Simulation summary

At the r2SCAN on HSE06 geometries level, Os on Al's site in alpha-Al2O3 (space group R-3c) (charge 0, spin 1/2, about C3 symmetry, nucleus: O with 3 Al at 1.84 to 2.03 Å and 1 Os at 2.04 Å, 2.04 Å from the atom with the most spin, mean of 3 alike) (remark: in a test radical the isotropic part was over 25% off the all-electron value) shows a ¹⁷O A_iso of -3.78 MHz and an anisotropic ¹⁷O hyperfine coupling constant b (A∥ = a + 2b) of -4.59 MHz. At the optB88-vdW on rev-vdW-DF2 geometries level, an ordered monolayer of the carboxylic acid C19H38O2 (R-COOH → RCOO* + H*, R = octadecyl, H* on a surface anion) on uncoated hexagonal La2O3 (0001) (molecules packed at 3.74 per nm², 2 to a cell) (remark: this kind of calculation missed its lab check; such changes were mostly too negative; includes a rearrangement of the surface) shows a coating-induced vacuum level shift without band bending of -0.97 eV.